Computed values

Task: estimate the RPBE on r²SCAN geometries result for vacancy-mediated migration of Mo in Ta (Im$\bar{3}$m, No. 229) (Ta-site substitutional–vacancy pair, vacancy also on the Ta site) (remark: the same calculation in r2SCAN missed its lab check on differences between solutes).
Answer: intrinsic diffusion activation energy (equilibrium vacancies) 4.06 eV and E$_{a}$ for diffusion at constant c$_{v}$ 1.11 eV

Q: What does HSE06 ΔSCF on r²SCAN+rVV10 geometries give for a C atom (in C2H5; bonded to 2 H and C, and to Si of the surface) of reacted AlEt3 (split into C4H10Al (on O) and C2H5 (on Si)) on a-SiO$_{2}$ (4.1 Si-CH$_{3}$/nm²) (adsorption density 0.69 nm⁻²) (remark: not checked against measurements; one small patch, and a learned potential made the glass; other products may be lower)?
A: The C 1s BE shift from C bound to 2 H, C and Al in gas-phase TEAl is 0.07 eV.

Task: estimate the PBEsol ΔSCF on r²SCAN+rVV10 geometries result for a Ru atom (in C5H5Ru; bonded to 5 C, and to N of the surface) of the adsorbed product of the step RuCp2 → Ru(C5H5)* + C5H5* on bare TiN(100) (coverage 0.86 per nm²) (remark: not checked against measurements; the product may have lower forms; less sure for a transition metal in a compound).
Answer: core-level Ru 3d5/2 binding-energy shift (relative to Ru bonded to 10 C in gaseous RuCp2, after adding the adsorbate-free surface's work function) -3.31 eV

Q: What does rev-vdW-DF2 give for cyclo[CH(O)CHCHCHCHCH](ads) + O(ads) → cyclo[CCH(O)CHCHCHCH](ads) + OH(ads) on Ru(10$\bar{1}$1) (remark: this method missed its lab check)?
A: The activation energy relative to the separately adsorbed reactants is 1.62 eV.

Q: What does HSE give for an O vacancy with added N near the interface of amorphous Al2O3 on amorphous SiO2 (1.2 Å into the amorphous Al2O3 from interface 1) (remark: one site in one model)?
A: The M$_{tot}$ (spin) for charge state +2 is 1 μB, the shortest bond length of the N atom, to O, charge state +2 is 1.369 Å, the atomic charge of N in the intrinsic atomic orbital basis, charge state +2 is -0.33 e and the highest Hirshfeld atomic spin density, on N, q = +2 is 0.63 μB.

Task: estimate the r²SCAN + Boltzmann transport with a constant mean free path result for YZnSn$_{2}$ (P4/nmm, No. 129) (crystal structure from r2SCAN) (remark: this method missed its lab check).
Answer: apparent carrier concentration from the magnitude of the mean Hall coefficient at 295 K 1.86 ×10²² cm⁻³ and carrier Hall mobility normalised to a mean free path of 1 nm at 295 K 2.20 cm²/Vs

Task: estimate the LC-ωPBE result for a Si dangling bond (backed by three Si, a centre of the Pb family) near the interface of Si(110) with a SiO$_{2}$ interlayer beneath HfO$_{2}$ (0.9 Å into the Si from interface 1, the upper (110) face of Si against SiO2, total charge 0, reaction: Si• + H2 → Si-H + H) (remark: one path at one site in one model; the released atom ends up bonded, not free; the same calculation in HSE06 missed its lab check).
Answer: E$_{a}$,fwd 1.30 eV, energy of the transition state relative to the final state 0.86 eV and reaction energy 0.44 eV

Q: What does LAK give for body-centered cubic Rb (crystal structure from r2SCAN)?
A: The ρ₀ × λ, isotropic constant electron mean free path is 26.4 ×10⁻¹⁶ Ω m².